DFT results

* 180° polarization domain wall with (100) as its wall plane in ferroelectric tetragonal Pb0.833Ca0.167TiO3, one randomly disordered 180-site structure: PBEsol on r2SCAN+rVV10 geometries (remark: not checked against measurements) wall energy 220 mJ/m², mean barrier for the wall to move one step, held flat 175 mJ/m²
* 180° DW on (11-20) in wurtzite-type Al0.833Gd0.167N, {11-20} inversion domain boundary, 240 sites, one random draw of the alloy disorder: HSE06 on r2SCAN+rVV10 geometries (remark: not checked against measurements) wall energy 239 mJ/m²